crystal & symmetry & case & functional & remark & result \\
\hline
amorphous SiBCN with 8% H (modelled as Si28B24N54C8H10) & - & reaction B-C + H2O → B-OH + H-C of one molecule with one B-C bond, lowest found in a search over such bonds & r2SCAN on r2SCAN+rVV10 geometries & the same calculation in r2SCAN+rVV10 missed its lab check on reaction energies; the glass is a bond-switching model; this glass's gap and easiest reactions may be those of defects & net reaction energy E$_{rxn}$ (reference: molecule in vacuum and empty glass matrix, negative values favorable) -2.33 eV \\
gas-phase reaction [La(NEt2)3]2 → 2 La(NEt2)3 & - & - & a collision-limit estimate on ωB97M(2)//PBE0-D3(BJ) & not checked against measurements & log10 k$_∞$ (s⁻¹), upper bound, 200 °C -2.5; log10 k$_∞$ (s⁻¹), upper bound, 300 °C 1.6; log10 k$_∞$ (s⁻¹), upper bound, 400 °C 4.5 \\
amorphous TiO$_2$ film surface with an areal OH density of 4.1/nm² & - & reaction O-H* + Ru(dmbd)(CO)3 → O-Ru(CO)3(dmbd·H)* (Ru(dmbd)(CO)3 = tricarbonyl(2,3-dimethylbutadiene)ruthenium), 1.46 nm² supercell & rev-vdW-DF2//r2SCAN+rVV10 & r2SCAN+rVV10 missed its lab check on barriers; a lower path may exist; one patch of a glass that a learned potential made & ΔE‡ (from the adsorbed state) 0.76 eV; energy of the transition state with respect to the separated reactants -0.05 eV \\
Co solute atom at the [1$\bar{1}$0]-axis Σ3 symmetric tilt CSL boundary on the (111) plane of bcc Nb & - & 1 solute atom per 0.76 nm² & RPBE & the same calculation in r2SCAN missed its lab check; a lower structure of the clean boundary exists & min E$_{seg}$ vs. substitutional solute in bulk Nb (E$_{seg}$ < 0: segregation favored) -1.00 eV \\
4H-silicon carbide & P6$_3$mc, no. 186 & P on the Si site neighboring F on the C site (PSi–FC), minimum-energy configuration at every charge state & HSE06 & it may have changed its form; not checked against measurements & ΔE$_{form}$ (-2% biaxial strain, (001) plane, q = +1, E$_F$ at VBM) 267 meV \\
Al/F co-substituted rutile TiO$_2$ (1 Ti-site Al and 1 O-site F per 8 f.u.) & - & most stable configuration found, (001)-oriented film, +2% in-plane biaxial strain, Cm symmetry, axes of the ideal rutile cell, a ≤ b, monodomain, fixed strain, 0 K & PBEsol & the same calculation in r2SCAN+rVV10 missed its lab check; the cell is polar, so this may be a frozen ferroelectric's response; undoped rutile TiO2 comes out much too soft & smallest principal value of the zero-frequency dielectric tensor 79.4; intermediate principal static dielectric constant 143; static dielectric constant κ along the highest-permittivity principal axis 251 \\
cleavage of the Ru(PF$_3$)$_2$–PF$_3$ bond in gas-phase Ru(PF$_3$)$_3$ & - & - & PBE0-D3(BJ)//ωB97X-D3(BJ) & not checked against measurements; a ground state's spin is unsure & BDE(0 K) 1.70 eV \\
gaseous RuFCl⁺ & - & quartet, cation of: chlorofluororuthenium & ωB97X-D3(BJ) & - & Hirshfeld charge on Ru 1.02 e; Hirshfeld charge on F -0.12 e; Hirshfeld charge on Cl 0.09 e; Hirshfeld atomic spin population of ruthenium 2.52; Hirshfeld atomic spin population of fluorine 0.20; Hirshfeld atomic spin population of chlorine 0.28 \\
tetragonal PTO & - & P on the Ti site (PTi) & DD-RSH-CAM & this method missed its lab check & most positive thermodynamically stable charge state 1 e; lowest stable net charge -1 e \\
gaseous SiF3(NH3) & - & name: amminetrifluorosilicon & ωB97M-V without VV10//ωB97X-D3(BJ) & - & μ$_{tot}$ 5.85 D \\
scandium trialuminide & Pm$\bar{3}$m, no. 221 & H atoms dispersed at random in the lattice interstices, 12.0 per 100 host lattice sites, initially placed at the site picked by a machine-learned interatomic potential, static ions, orientationally averaged & PBEsol + Kubo-Greenwood & not checked against measurements; the interstitials may not be on their most stable site; another site could change it twofold or more & electrical resistivity in the T → 0 limit 36.4 micro-ohm cm; residual resistivity per unit defect concentration 3.0 μΩ cm per % of sites \\
aqueous cleavage of the Si-O bond of SiF2-O in the ring SiF2O(SiH2O)3 (a cluster model of SiO2) by HF & - & 1 M etchant, 3 more waters treated explicitly, associative channel & LC-ωPBE-D3(BJ)/SMD//B3LYP-D4 & this method missed its lab check & Gibbs free energy barrier at 25 °C (largest rise from the reactants or any preceding minimum) 47.0 kJ/mol; log₁₀(k$_{TST}$/s⁻¹) per bond (25 °C, [etchant] = 1 M) 4.6 \\
amorphous WO$_3$, OH coverage 4.1 nm⁻² (native WOx model) & - & Hf(NO3)4 adsorbed, 1.46 nm² supercell & r2SCAN+rVV10 & one patch of a glass that a learned potential made & adsorption-induced change in cell dipole moment, positive with the positive end outward -0.35 e Å; zero-point correction to the adsorption energy, ΔE$_{ZPE}$ 0.05 eV; harmonic entropy change of adsorption, ΔS$_{ads}$(250 °C, 1 bar) -226 J/(mol K) \\
clean Mo(110) surface after uptake of 14.3 F atoms/nm² & - & reaction 1/2 F2(g) → F(surface), 0.84 nm² surface cell & RPBE//r2SCAN+rVV10 & r2SCAN+rVV10 missed its lab check & coverage-averaged reaction energy, 0 → this coverage -3.53 eV; mean ΔE$_{rxn}$ from 10.7 nm⁻² up to this coverage -3.21 eV \\
unsupported (010) nanosheet comprising 6 cationic layers of m-HfO$_2$ (P21/c) & - & 2 HCl(ads) per side per cell, cell area 26 Å² & one-shot HSE06 on r2SCAN+rVV10 orbitals and geometries & not checked against measurements; sensitive to the arrangement of H; the k-mesh can miss a band edge & electron affinity from the bulk CBM, averaged over both surfaces 3.43 eV \\
Rh & Fm-3m & randomly placed P atoms on Rh sites, 2.9 per 100 lattice sites & PBEsol & - & density 12.5 g/cm3; relative volume difference from the pristine crystal with the same number of sites (uncertain by 0.5 percentage points or more) -0.3 % \\
titanium at the coincidence-lattice interface of molybdenum (110) with the nitrogen-terminated (111) face of TiN & - & 0.98 nm² of interface per solute atom, surface cell ratio 14:13, relative rotation 0.8°, residual TiN strain 0.2% / -2.7% & r²SCAN & not checked against measurements; an idealized interface, with no sites tried inside the TiN; the fracture surfaces are metastable & surface segregation energy E$_{seg}$^surf relative to substitution in bulk Mo, solute on the TiN fracture surface (negative if bound) -3.38 eV \\
H$_2$ interstitial in amorphous In-Ga oxide with a cation ratio of In:Ga = 1:2 & - & - & r²SCAN & a learned potential made the glass; not checked against measurements & scatter (one standard deviation) among sites beside voids of the lowest single-step reaction barrier from H$_2$ to one H on a metal atom and an OH group in charge state 0 0.20 eV; scatter (one standard deviation) among sites beside voids of the barrier for the easiest single jump of H$_2$ to another position in charge state 0 0.55 eV \\
amorphous InGaZnO4 (cooled at 270 K/ps) & - & O atom (bonded to 2 In, 1 Ga and 1 Zn; 3.34 Å from the defect) at an O vacancy (charge +2; the missing O was bonded to 3 In and 1 Zn; nearest metals In at 1.8 Å, Zn at 2.2 Å, In at 2.4 Å, In at 2.6 Å and Zn at 3.3 Å) & HSE06 on r2SCAN geometries & such values missed their lab check; a learned potential made the glass; includes a lasting rearrangement of the glass & ¹⁷O C_Q -1.81 MHz \\
amorphous hydrogenated silicon carbonitride (a-SiCN:H) containing 21 at.% hydrogen (Si$_{46}$N$_{32}$C$_{26}$H$_{28}$ model) & - & reaction Si-H + H2O → Si-OH + H2 of one molecule with one Si-H bond, single site chosen for low TS energy, bond length: 1.49 Å, attacked Si coordination: 1 H + 1 N + 2 C, leaving H coordination: 1 Si & PBE0-D3(BJ) on r2SCAN+rVV10 geometries & the same calculation in r2SCAN+rVV10 missed its lab check on reaction energies; the glass is a bond-switching model; this glass's gap and easiest reactions may be those of defects & reaction energy (relative to the gas-phase molecule and pristine glass, by-product in the gas phase, negative if exothermic) -0.87 eV \\
pair of neutral Zn and Kr atoms in vacuum & - & lowest electronic state found, relative to the separated-atom limit & scalar-relativistic LDA & not checked against measurements & interatomic potential at 1.2 Å 50.26 eV; interatomic potential at 1.3 Å 33.54 eV; interatomic potential at 1.4 Å 22.56 eV; interatomic potential at 1.5 Å 15.30 eV; interatomic potential at 1.6 Å 10.48 eV; interatomic potential at 1.8 Å 5.091 eV \\
amorphous Al2O3 with 7.2 OH per nm² & - & surface O atom (bonded to H and Al, and to Ga of the adsorbate; level with the adsorbate-free surface's top heavy atom) beside intact adsorbed GaMe3, coverage 0.90 per nm² & r2SCAN+rVV10 & one small patch, and a learned potential made the glass; the surface is metastable, as it has a lower form; a bond of the surface opens & bond distance R(O–H) 0.96 Å; bond distance R(O–Al) 1.78 Å; O–Ga bond length to the adsorbate 2.06 Å \\
wurtzite AlN with Lu on 16.7% of the cation sites & - & (0001) film at -2% biaxial strain, one quasi-random Al40Lu8N48 cell & PBEsol & the same calculation in r2SCAN+rVV10 missed its lab check & ordinary component of the high-frequency dielectric tensor, E ⊥ c 5.03; ε$_∞$ parallel to c 5.25 \\
substitutional Sc on Al sites at the Al$_3$Sc(111)/TiN(111) interface (Ti-terminated TiN) & - & 1 antisite/0.87 nm², 1:4 surface-cell match, twist angle 0°, strain in TiN of -3.4% and -3.4% & PBEsol & not checked against measurements; an idealized interface, with no sites tried inside the TiN & minimum segregation energy over all sites, relative to a substitutional site in bulk Al$_3$Sc (negative if bound) -0.08 eV \\
loss of one H atom from adsorbed CHCHC(O)CHC to the Ru(0001) surface, leaving CCHC(O)CHC* and H* & - & - & RPBE//rev-vdW-DF2 & - & activation energy (E$_a$) relative to the adsorbed reactant state 0.28 eV \\
the gas-phase dissociation TaCl4(NEt2)⁺ → TaCl3(NEt2) + Cl⁺ & - & - & ωB97M-V//ωB97X-D3(BJ) & not checked against measurements; the ion is at best metastable & dissociation energy at 0 K 8.32 eV \\
L1₁-ordered CuPt & - & at the r2SCAN equilibrium geometry & PBEsol & - & areal ballistic conductance for transport normal to the (0001) plane 0.513 ×10¹⁵ S/m²; areal ballistic conductance for transport normal to the (10$\bar{1}$0) plane 0.998 ×10¹⁵ S/m²; areal ballistic conductance for transport normal to the (11$\bar{2}$0) plane 1.03 ×10¹⁵ S/m²; areal ballistic conductance for transport normal to the (10$\bar{1}$1) plane 1.00 ×10¹⁵ S/m² \\
the gas-phase ion-pair formation e⁻ + BF(OH)2 → B(OH)2⁺ + F⁻ + e⁻ & - & - & r2SCAN-D4//ωB97X-D3(BJ) & not checked against measurements & thermochemical threshold E$_{th}$(0 K) 10.67 eV \\
amorphous SiO2 of low density & - & one He atom, at one cell's bottleneck, in a ring of 8 Si and 8 O atoms, centred 2.31 Å from the nearest atom of the undisturbed glass, closest contact He to O 2.44 Å & rev-vdW-DF2 on r2SCAN+rVV10 geometries & not checked against measurements; the glass is a bond-switching model & percolation barrier for permeation through the glass, measured from the free gas 0.15 eV; diffusion barrier (highest point on the lowest-barrier path through the glass, relative to the lowest-energy site) 0.19 eV \\
polar orthorhombic HfO$_2$ (space group 29) with cation-site Al at 12.5% and compensating O vacancies on 3.12% of the O sublattice & - & (111) thin film under 0% epitaxial strain, equal biaxial, one Hf$_{28}$Al$_4$O$_{62}$ SQS supercell, single-domain, Cartesian 1 along the longest lattice vector of the polar cell, 3 along +P with fluorite as the zero of polarization & r2SCAN+rVV10 & not checked against measurements; a more distorted form of the stress-free polar phase is lower & stiffness coefficient C11 269 GPa; stiffness coefficient C22 368 GPa; stiffness coefficient C33 350 GPa; stiffness coefficient C23 117 GPa; stiffness coefficient C13 63 GPa; stiffness coefficient C12 107 GPa \\
amorphous In-Ga-Zn-O (In:Ga:Zn = 3:2:1) & - & O atom (neighbours In at 2.11 Å (which has 6 O), In at 2.15 Å (5 O), In at 2.19 Å (6 O), Zn at 2.20 Å (5 O); 3.28 Å from the defect) at an O vacancy (charge +1; the missing O was bonded to 2 In and 2 Ga; nearest metals In at 2.1 Å, Ga at 2.3 Å, In at 2.3 Å, Ga at 2.4 Å and In at 3.0 Å) & HSE06 on r2SCAN geometries & a learned potential made the glass; it may ionize in a larger cell; this form is never the stable one in HSE06 & N$_s$↑ − N$_s$↓ in the atom's PAW sphere 0.009 electrons; p spin population ρ$_p$ inside the atom's PAW sphere 0.035 electrons \\
HF-induced Hf–N bond rupture in the oxidized hafnium nitride surface model Hf(OH)$_3$-NH$_2$ under aqueous conditions & - & 3 extra explicit H2O, [etchant] = 1 M, incoming ligand coordinates to the metal first & PBE0-D3(BJ)/SMD//B3LYP-D4 & this method missed its lab check; the metal has fewer neighbors than in many solids, so may react far more easily than its film; the metal may hold too few waters; ωB97M-V's barriers on metals are below measured ones & Gibbs free energy barrier at 25 °C (largest rise from the reactants or any preceding minimum) 54.6 kJ/mol; log₁₀(k$_{TST}$/s⁻¹) per bond (25 °C, [etchant] = 1 M) 3.2 \\